DFT results

## V2CrBC2 (Cmcm, #63)
DFT-r2SCAN results
density: 5.99 g/cm³
energy above competing phases: 9 meV/atom
cohesive energy: 6.25 eV/atom
states at Fermi level: 0.43 per eV per atom

## TlAgI2 (I4/mcm, #140)
DFT-PBE results
density: 6.60 g/cm³
energy above competing phases: 32 meV/atom
cohesive energy: 2.24 eV/atom